Calculated properties

| Formula | Symmetry | Functional | Result |
|---|---|---|---|
| CsTb7Ni4Cu12Si14Sb2 | P4/mmm | DFT (r2SCAN) | bulk modulus B0 90 GPa |
| KTeOF3 | Pm, No. 6 | HSEsol | computed band gap 5.19 eV |
| ordered K2Se0.5S0.5 | P4/mmm, No. 123 | QSGW with the vertex | bandgap Eg (QSGW + vertex) 4.40 eV; smallest direct gap in vertex-corrected quasiparticle self-consistent GW 4.42 eV |
| intermetallic TiRu4Al5 | Cmmm, No. 65 | DFT (r2SCAN) | net magnetization 0.00 μ_B/atom |